Calculated properties

With MACE-MPA-0 (machine-learned potential), we obtain for SrCaSO (I4₁md) a highest zone-center phonon frequency of the computed cell of 363.0 cm-1. With MACE-MPA-0 (machine-learned potential), we obtain for K4Pd2Te3Se (Cm) a highest zone-center phonon frequency of the computed cell of 187.7 cm-1 and a mixing enthalpy with respect to Cmc21 K₂PdSe₂ and Cmc21 K₂PdTe₂ of 11.39 meV atom⁻¹. Calculations on PbGeN₆Br₂ (Pm) with r2SCAN yield a highest zone-center phonon frequency of the computed cell of 2211 cm-1. With SevenNet-l3i5 (machine-learned potential), we obtain for BaPb₂Zr₃O₉ (C2) a highest zone-center phonon frequency of the computed cell of 747.2 cm-1 and a mixing enthalpy with respect to Amm2 PbZrO₃ and Amm2 BaZrO₃ of 3.422 meV atom⁻¹. With SG4, we obtain for Pb2Sn2SeSTe2 (Pmm2) a highest zone-center phonon frequency of the computed cell of 158.2 cm-1. With MACE-MPA-0 (machine-learned potential), we obtain for LuScMn₄C₄ (F222) a highest zone-center phonon frequency of the computed cell of 760.1 cm-1. With PET-OMAD-S (machine-learned potential), we obtain for Ba₃SrCa₄Bi₄S₂ (Amm2) a highest zone-center phonon frequency of the computed cell of 376.1 cm-1 and a mixing enthalpy with respect to I4/mmm Sr₂Ca₂Bi₂S and I4/mmm Ba₂Ca₂Bi₂S of 2.026 meV atom⁻¹. With r2SCAN, we obtain for Li₃As (Immm) a highest zone-center phonon frequency of the computed cell of 472.4 cm-1. Calculations on Ba₄Mg₄As₃PO₂ (Amm2) with SevenNet-l3i5 (machine-learned potential) yield a highest zone-center phonon frequency of the computed cell of 284.9 cm-1 and a mixing enthalpy with respect to I4/mmm Ba₂Mg₂As₂O and I4/mmm Ba₂Mg₂P₂O of -3.004 meV atom⁻¹. Calculations on Y₄Cd₄AlGa₃ (Imm2) with PET-OMat-S (machine-learned potential) yield a highest zone-center phonon frequency of the computed cell of 281.1 cm-1. With PET-OMAD-S (machine-learned potential), we obtain for Ir6Te3S (R3) a highest zone-center phonon frequency of the computed cell of 250.3 cm-1. Calculations on In2CdGeSe4 (I-42m) with MACE-MPA-0 (machine-learned potential) yield a highest zone-center phonon frequency of the computed cell of 246.6 cm-1.